* a-InGaZnO$_4$ at a low density of 4.75 g/cm³, In atom (bonded to 5 O; 2.80 Å from the defect) at interstitial H (charge -1; as a hydroxyl; nearest metals Ga at 2.5 Å, Zn at 2.7 Å, In at 2.8 Å, In at 3.1 Å and In at 3.1 Å): r2SCAN (remark: such values missed their lab check, which had only other elements; a learned potential made the glass; metals trap two of the electrons, and in HSE06 such forms are almost never as stable as charge +1; includes a lasting rearrangement of the glass) ¹¹⁵In quadrupolar coupling constant C_Q -368 MHz, quadrupolar asymmetry parameter η$_Q$ 0.35
* amorphous oxide of In and Ga in the atomic ratio 3:1, In atom (bonded to 6 O; 3.19 Å from the defect) at an O vacancy holding one H (charge -1; as H on metal; the missing O was bonded to 1 In and 2 Ga; nearest metals Ga at 1.7 Å, Ga at 1.9 Å, In at 2.0 Å, In at 3.2 Å and Ga at 3.2 Å): r2SCAN (remark: such values missed their lab check, which had only other elements; a learned potential made the glass; it may ionize in a larger cell; metals trap two of the electrons, and in HSE06 such forms are almost never as stable as charge +1) ¹¹⁵In quadrupolar coupling constant C_Q -281 MHz, quadrupolar asymmetry parameter η$_Q$ 0.25
* In$_2$O$_3$ in the amorphous phase, In atom (bonded to 6 O at 2.12 to 2.40 Å), pristine, quenched model 1: LAK on r2SCAN geometries (remark: such values missed their lab check, which had only other elements; a learned potential made the glass) ¹¹⁵In quadrupolar coupling constant C_Q -180 MHz
* amorphous InGaZnO_x (In/Ga/Zn molar ratio 10/1/1), In atom (bonded to 4 O and 1 H; to 5 O without the defect; 2.25 Å from the defect) at an O vacancy holding one H (charge +1; as H on metal; the missing O was bonded to 3 In; nearest metals In at 2.1 Å, In at 2.3 Å, In at 2.4 Å, In at 2.9 Å and Zn at 3.2 Å): r2SCAN (remark: such values missed their lab check, which had only other elements; a learned potential made the glass) ¹¹⁵In quadrupolar coupling constant C_Q 213 MHz, quadrupolar asymmetry parameter η$_Q$ 0.87